Calculated properties

With DFT-r2SCAN, we obtain for Zr4CoN2 (space group Cmcm) an elastic constant (C11) of 343 GPa, an elastic constant (C12) of 111 GPa, an elastic constant (C13) of 94.5 GPa, an elastic constant (C22) of 307 GPa, an elastic constant (C23) of 108 GPa and an elastic constant (C33) of 324 GPa.

With DFT-r2SCAN, we obtain for Na2Sn(BO3)2 (space group R-3, No. 148) an elastic constant (C15) of 5.2 GPa.

With r2SCAN+rVV10, we obtain for PH4I (space group P4/nmm, No. 129) an elastic constant (C11) of 30.4 GPa, an elastic constant (C12) of 5.0 GPa, an elastic constant (C13) of 13.9 GPa, an elastic constant (C33) of 27.7 GPa, an elastic constant (C44) of 13.8 GPa and an elastic constant (C66) of 6.0 GPa.

With r2SCAN+rVV10, we obtain for C18H28N4O2S2Si (space group P-1) an elastic constant (C11) of 17.4 GPa, an elastic constant (C12) of 9.0 GPa, an elastic constant (C13) of 9.5 GPa, an elastic constant (C22) of 15.5 GPa, an elastic constant (C23) of 9.7 GPa and an elastic constant (C33) of 15.8 GPa.

Calculations on ZrMnGe (space group Pnma, No. 62) with DFT-r2SCAN yield an elastic constant (C44) of 90.4 GPa, an elastic constant (C55) of 87.8 GPa and an elastic constant (C66) of 110 GPa.

Calculations on YPdPt2Ge2 (space group P-3m1) with DFT-r2SCAN yield an elastic constant (C11) of 255 GPa, an elastic constant (C12) of 147 GPa, an elastic constant (C13) of 100 GPa, an elastic constant (C33) of 149 GPa, an elastic constant (C44) of 49.8 GPa and an elastic constant (C14) of 29.3 GPa.

With r2SCAN+rVV10, we obtain for Sn3Se2S2 (space group C2/m, No. 12) an elastic constant (C11) of 84.2 GPa, an elastic constant (C12) of 36.7 GPa, an elastic constant (C13) of 15.6 GPa, an elastic constant (C22) of 102 GPa, an elastic constant (C23) of 15.9 GPa and an elastic constant (C33) of 42.5 GPa.

With r2SCAN+rVV10, we obtain for Sb2S3 (space group P-1, No. 2) an elastic constant (C11) of 35.7 GPa, an elastic constant (C12) of 16.0 GPa, an elastic constant (C13) of 5.3 GPa, an elastic constant (C22) of 24.3 GPa, an elastic constant (C23) of 5.7 GPa and an elastic constant (C33) of 27.0 GPa.

Calculations on CsAlCl4 (space group Pnma, No. 62) with r2SCAN+rVV10 yield an elastic constant (C11) of 20.7 GPa, an elastic constant (C12) of 11.8 GPa, an elastic constant (C13) of 9.2 GPa, an elastic constant (C22) of 23.6 GPa, an elastic constant (C23) of 7.4 GPa and an elastic constant (C33) of 20.7 GPa.

With DFT-r2SCAN, we obtain for NdPdP (space group P6_3/mmc, No. 194) an elastic constant (C11) of 214 GPa, an elastic constant (C12) of 99.0 GPa, an elastic constant (C13) of 74.7 GPa, an elastic constant (C33) of 151 GPa and an elastic constant (C44) of 46.8 GPa.

Calculations on Tl3RhO6 (space group R-3) with DFT-r2SCAN yield an elastic constant (C11) of 201 GPa, an elastic constant (C12) of 92.2 GPa, an elastic constant (C13) of 104 GPa, an elastic constant (C33) of 175 GPa, an elastic constant (C44) of 42.3 GPa and an elastic constant (C14) of -2.5 GPa.

Calculations on CsMn2V2O7Cl (space group Pma2, No. 28) with r2SCAN+U yield an elastic constant (C44) of 7.0 GPa, an elastic constant (C55) of 17.5 GPa and an elastic constant (C66) of 24.4 GPa.

With DFT-r2SCAN, we obtain for Rb4Tc6S13 (space group C2/c, No. 15) an elastic constant (C44) of 4.1 GPa, an elastic constant (C55) of 22.6 GPa, an elastic constant (C66) of 16.2 GPa, an elastic constant (C15) of -1.6 GPa, an elastic constant (C25) of -4.0 GPa and an elastic constant (C35) of -7.5 GPa.

Calculations on Nb6MoIn (space group Pm-3, No. 200) with DFT-r2SCAN yield an elastic constant (C11) of 302 GPa, an elastic constant (C12) of 121 GPa and an elastic constant (C44) of 54.2 GPa.

With DFT-r2SCAN, we obtain for Mg3Pd4Al7 (space group C2/m, No. 12) an elastic constant (C46) of 3.0 GPa.

With DFT-r2SCAN, we obtain for Co2C (space group Pnnm) an elastic constant (C11) of 372 GPa, an elastic constant (C12) of 197 GPa, an elastic constant (C13) of 185 GPa, an elastic constant (C22) of 332 GPa, an elastic constant (C23) of 166 GPa and an elastic constant (C33) of 428 GPa.

Calculations on Cu2Zn7Ga2 (space group C2/m, No. 12) with DFT-r2SCAN (remark: elastically unstable) yield an elastic constant (C11) of 138 GPa, an elastic constant (C12) of 61.8 GPa, an elastic constant (C13) of 87.8 GPa, an elastic constant (C22) of 119 GPa, an elastic constant (C23) of 81.1 GPa and an elastic constant (C33) of 125 GPa.

With r2SCAN+rVV10, we obtain for CuBr2·4H2O (space group P21/c) an elastic constant (C46) of -3.1 GPa.

With DFT-r2SCAN, we obtain for LaMg3 (space group P6_3/mmc, No. 194) an elastic constant (C11) of 57.6 GPa, an elastic constant (C12) of 26.9 GPa, an elastic constant (C13) of 20.8 GPa, an elastic constant (C33) of 77.7 GPa and an elastic constant (C44) of 11.3 GPa.

Calculations on Mg2Pd9Cu (space group P4/mmm, No. 123) with DFT-r2SCAN yield an elastic constant (C11) of 186 GPa, an elastic constant (C12) of 136 GPa, an elastic constant (C13) of 138 GPa, an elastic constant (C33) of 188 GPa, an elastic constant (C44) of 68.7 GPa and an elastic constant (C66) of 65.0 GPa.

With r2SCAN+rVV10, we obtain for C8H7EuO9S (space group P-1, No. 2) an elastic constant (C24) of 1.5 GPa, an elastic constant (C25) of 4.3 GPa, an elastic constant (C26) of 8.8 GPa, an elastic constant (C34) of 0.7 GPa, an elastic constant (C35) of 21.2 GPa and an elastic constant (C36) of -0.1 GPa.

With DFT-r2SCAN, we obtain for Zn2SiO4 (space group Pbca, No. 61) an elastic constant (C11) of 224 GPa, an elastic constant (C12) of 83.5 GPa, an elastic constant (C13) of 90.7 GPa, an elastic constant (C22) of 216 GPa, an elastic constant (C23) of 86.0 GPa and an elastic constant (C33) of 147 GPa.

Calculations on Ba4Au2AsP (space group P2/m, No. 10) with r2SCAN+rVV10 yield an elastic constant (C46) of 8.5 GPa.

Calculations on AgGa9Al2 (space group C2/m, No. 12) with DFT-r2SCAN yield an elastic constant (C11) of 77.4 GPa, an elastic constant (C12) of 55.8 GPa, an elastic constant (C13) of 55.5 GPa, an elastic constant (C22) of 73.1 GPa, an elastic constant (C23) of 45.0 GPa and an elastic constant (C33) of 131 GPa.